Simulation summary

Within ωB97X-D3(BJ), the reaction of Ti(OH)$_2$Cl$_2$ with H$_2$O to form Ti(OH)$_3$Cl and HCl in the gas phase is found to have a Ti–Cl interatomic distance for the bond that reacts in the first reactant of 2.20 Å, a Mayer bond order of the reacting Ti-Cl bond in the first reactant of 1.07, a Hirshfeld partial charge on the Ti atom of the first reactant of 0.57 e, a length of the hydrogen–oxygen bond that reacts in the second reactant of 0.96 Å and a Mayer bond order of the second reactant's reacting hydrogen–oxygen bond of 1.00.

the transition state of the gas-phase abstraction Ti(N(CH3)2)2Cl2 + SiH3 → Ti(N(CH3)2)2Cl + SiH3Cl (via the spin-doublet route) was studied in ωB97X-D3(BJ), where its length of the breaking Ti–Cl bond equals 2.38 Å, its Mayer bond order of the breaking Ti–Cl bond equals 0.69, its length of the forming Si–Cl bond equals 2.43 Å and its Mayer's bond order for the nascent silicon-chlorine bond equals 0.49.

Within ωB97X-D3(BJ), the reaction of TiHCl$_3$ with H$_2$ to form TiH$_2$Cl$_2$ and HCl in the gas phase is found to have a Ti–Cl interatomic distance for the bond that reacts in the first reactant of 2.16 Å, a Mayer bond order of the reacting Ti-Cl bond in the first reactant of 1.17, a Hirshfeld partial charge on the Ti atom of the first reactant of 0.44 e, a length of the reacting H–H bond in the second reactant of 0.76 Å and a Mayer bond order of the reactive hydrogen–hydrogen bond in reactant 2 of 1.00.